Computed values

formula; symmetry; functional; strongest IR peak position [1/cm]; IR intensity of the most intense mode [km/mol]; total infrared intensity [km/mol]; max. polar LO freq. [1/cm]
WO3; P212121; r2SCAN; 627; 2180; 9122; 1072
MgCdO2; R3m; r2SCAN; 378; 822; 2066; 651
Mg2InNbN4; Pmn21; r2SCAN; 627; 2547; 8803; 806
Mg2NiH4; C2/c; r2SCAN; 1721; 901; 4446; 1813
Ca3SeS2; P-3m1; r2SCAN; 218; 1469; 2404; 333
PbAl2O4; Ama2; r2SCAN; 805; 597; 5010; 950
LiH4IO6·H2O; P-1; r2SCAN+rVV10 and r2SCAN; 3139; 4275; 17972; 3700
CaZnF4; I41/a; r2SCAN; 418; 415; 1446; 523
Ba3AgUS6; R-3c; r2SCAN+rVV10 and PBEsol+U; 299; 978; 4290; 332
Cs3AsO4; Pnma; r2SCAN; 778; 586; 2930; 816
Zn(NH3)CO3; Pna21; r2SCAN+rVV10 and r2SCAN; 1410; 956; 4889; 3499
MgZn3Se4; P-43m; r2SCAN; 198; 582; 1623; 319